Computed values

Ti3WSi8 in C222, neutral Si vacancy (next to 5 Si, 3 Ti and 2 W), 24-atom cell, from the pure elements; LDA (remark: doubtful: it includes the strain energy of another functional's geometry); E_f 2.51 eV
Ta3W4Mo2 in P-3m1, neutral Mo antisite on the Ta site (next to 1 Mo, 3 Ta and 4 W), 36-atom cell, from the pure elements; r²SCAN; E_f -0.08 eV
Mg3Au12In in P4/mmm, neutral Au vacancy (site 5 of 5), 32-atom cell, from the pure elements; r2SCAN+rVV10; E_f 0.46 eV
HfMoGa6 in P4/mmm, neutral Mo monovacancy, 32-atom cell, from the pure elements; r²SCAN; E_f 0.26 eV
Ba2NiO4 in I4/mmm, neutral Ni monovacancy, 35-atom cell, from the pure elements; r²SCAN; E_f 4.26 eV
Ti5GeSi2 in Ama2, neutral Si self-interstitial, 32-atom cell, from the pure elements; HSE (remark: doubtful: it includes the strain energy of another functional's geometry); E_f -0.20 eV
TiMo5Al2 in R-3m, neutral Al monovacancy, 32-atom cell, from the pure elements; GGA-PBEsol (remark: doubtful); E_f 0.78 eV
MnPd2O6 in P-31m, neutral Pd monovacancy, 27-atom cell, from the pure elements; r2SCAN+rVV10; E_f 5.16 eV
In7AlAs8 in R3m, neutral As monovacancy (site 8 of 8), 48-atom cell, from the pure elements; r²SCAN; E_f 3.73 eV
VMoF6 in R-3, neutral Mo monovacancy, 32-atom cell, from the pure elements; r²SCAN (remark: doubtful: two programs disagree under PBEsol); E_f 3.14 eV
MgB2S4 in I4/m, neutral S monovacancy, 56-atom cell, from the pure elements; LDA (remark: doubtful: it includes the strain energy of another functional's geometry); E_f 4.01 eV
Mo2AlN in P6_3/mmc, neutral Al antisite on the Mo site, 32-atom cell, from the pure elements; r²SCAN; E_f -0.59 eV
La2SeF2Cl2 in R-3m, neutral La monovacancy, 28-atom cell, from the pure elements; LDA (remark: doubtful: it includes the strain energy of another functional's geometry); E_f 10.08 eV
Ag6Cu5Al in Amm2, neutral Ag monovacancy (next to 6 Ag and 6 Cu), 36-atom cell, from the pure elements; r²SCAN; E_f 0.89 eV
TiRh2Si in I4/mmm, neutral Si antisite on the Rh site, 32-atom cell, from the pure elements; BEEF-vdW (remark: doubtful: it includes the strain energy of another functional's geometry); E_f 2.24 eV
Hf2TiSe2Te4, neutral Ti antisite on the Te site (next to 3 Hf) in a sheet, 27-atom cell, from the pure elements; HSE (remark: doubtful: it includes the strain energy of another functional's geometry); E_f 3.89 eV
TiV5Sn2 in P-4m2, neutral Sn vacancy, 32-atom cell, from the pure elements; r²SCAN; E_f 3.45 eV
Sr2Pt3Ga4Sn in P-4m2, neutral Pt monovacancy (5-fold site), 30-atom cell, from the pure elements; SOGGA (remark: doubtful: it includes the strain energy of another functional's geometry); E_f 2.20 eV
VMo2NbSe8 in P-6m2, neutral Se vacancy (site 1 of 4), 36-atom cell, from the pure elements; r2SCAN+rVV10; E_f 3.29 eV
NaIn2GaI4 in P2/m, neutral I monovacancy (next to 1 Ga, 3 In and 2 Na), 32-atom cell, from the pure elements; r²SCAN; E_f 2.82 eV
Ba3Mg2In7 in C2/m, neutral Mg vacancy, 36-atom cell, from the pure elements; r2SCAN+SOC (remark: doubtful: it includes the strain energy of another functional's geometry); E_f 0.58 eV
RbZn4As3 in P4/mmm, neutral As monovacancy (8-fold site), 32-atom cell, from the pure elements; GGA-PBEsol; E_f 1.46 eV
Cu2HgSiSe2Te2 in Fmm2, neutral Hg-on-Si antisite, 32-atom cell, from the pure elements; PET-OMAD-S (machine-learned potential); E_f 0.77 eV
SrCaPb2Te4 in P2/m, neutral Pb self-interstitial, 32-atom cell, from the pure elements; PET-MAD-S 1.6 (machine-learned potential); E_f 2.48 eV
TiRuAgAl in I-4m2, neutral Ag antisite on the Ti site, 36-atom cell, from the pure elements; HSE (remark: doubtful: it includes the strain energy of another functional's geometry); E_f 0.40 eV
Ir5In2Sn5 in I4mm, neutral In antisite on the Ir site (9-fold site), 36-atom cell, from the pure elements; GGA-PBEsol; E_f 2.24 eV
MgZnSe2 in Cm, neutral Se monovacancy (site 2 of 8), 32-atom cell, from the pure elements; GGA-PBEsol; E_f 3.65 eV
In4Ga3P6As in Imm2, neutral In monovacancy (site 2 of 4), 28-atom cell, from the pure elements; r²SCAN; E_f 4.61 eV
CaPtPdGa2 in I-4m2, neutral Pd monovacancy, 25-atom cell, from the pure elements; SCAN (remark: doubtful: it includes the strain energy of another functional's geometry); E_f 1.22 eV
MoCu3Se4 in P-43m, neutral Cu antisite on the Se site, 32-atom cell, from the pure elements; vdW-DF-cx (remark: doubtful: it includes the strain energy of another functional's geometry); E_f 3.05 eV
MgZn2SeTe2 in P3m1, neutral Zn antisite on the Te site (next to 3 Mg and 1 Zn), 24-atom cell, from the pure elements; HSE (remark: doubtful: it includes the strain energy of another functional's geometry); E_f 4.04 eV
La2YPt2 in P4/mbm, neutral O interstitial, 30-atom cell, from the pure elements; vdW-DF-C09 (remark: doubtful: it includes the strain energy of another functional's geometry); E_f -6.11 eV